First-principles data

TlHg₂CsTe₃Se in P1 / CAM-B3LYP (remark: doubtful: it includes the strain energy of another functional's geometry) / energy of mixing from CsHg2TlTe4 and CsHg2TlSe4 in the I222 structure: 4.192 meV/atom